Q: What does HSE06-D3(BJ)//r²SCAN+rVV10 give for the etch step (*O)SiF3 + HF(g) + HF(g) → *OH + HF(g) + SiF4(g) (HF breaking the last Si-O back bond, with a second HF as the proton's relay; once the site has reacted with 2 HF) on α-quartz SiO₂(101̄0) with 7.6 vicinal silanols per nm² (1.31 nm² cell) (remark: r2SCAN+rVV10 missed its lab check on barriers; a higher saddle may lie on the way; the saddle covers only a later part of the step)?
A: The reaction barrier measured from the adsorbed initial state is 1.74 eV and the barrier height relative to the separated reactants is 0.63 eV.